Simulation summary

crystal & symmetry & theory & formation energy [eV per atom] \\
\hline
CrPt$_{2}$ & I4/mmm & r2SCAN meta-GGA & -0.41 \\
AcNa$_{3}$Pm$_{2}$S$_{6}$ & C2/m & r²SCAN+rVV10 & -2.10 \\
As$_{2}$AuBa$_{2}$Ni & P-6m2 & r²SCAN+rVV10 & -0.91 \\
Tl4Sm3DyS8 & R-3m & r²SCAN+rVV10 & -1.71 \\
Si$_{4}$Ti$_{3}$Zr & Pm & r2SCAN meta-GGA & -0.82 \\
Sc2ZrNi4Ge2Si2 & Immm & r2SCAN meta-GGA & -0.79 \\
Bi2Sn6Se9 & Cmcm & r²SCAN+rVV10 & -0.43 \\
ScPt2In & P63/mmc & r2SCAN meta-GGA & -0.94 \\
Ba$_{2}$PPd$_{4}$Sb$_{3}$ & P-4m2 & r2SCAN meta-GGA & -0.82 \\
PSn$_{3}$V$_{12}$ & Pmmm & r2SCAN meta-GGA & -0.23 \\
MoTeO6 & R-3 & r2SCAN meta-GGA & -1.45 \\
Ca3AgBi2 & Pnma & r²SCAN+rVV10 & -0.81 \\
LuNaO$_{2}$ & R-3m & r2SCAN meta-GGA & -3.06 \\
C7H10N2O5 & P21 & r²SCAN+rVV10 & -0.47 \\
CdCuRbSe$_{2}$ & Cmme & r²SCAN+rVV10 & -0.78 \\
TlCmTe$_{2}$ & R-3m & r²SCAN+rVV10 & -1.15 \\
Ca$_{2}$LaZn$_{2}$ & P4/mbm & r2SCAN meta-GGA & -0.20 \\
Ga$_{2}$Pd$_{3}$ & I4/mmm & r2SCAN meta-GGA & -0.58 \\
NbSnZr$_{2}$ & P4/mmm & r2SCAN meta-GGA & -0.34 \\
Mg$_{15}$Zn & P-6m2 & r2SCAN meta-GGA & 0.00 \\
Cu3Pt3Te8 & R-3m & r²SCAN+rVV10 & -0.23 \\
In$_{8}$Mg & I4/mmm & r2SCAN meta-GGA & -0.03 \\
CuKO$_{8}$S$_{2}$ & C2/m & r2SCAN meta-GGA & -1.39 \\
YMgNi4Sn2 & R-3m & r2SCAN meta-GGA & -0.32 \\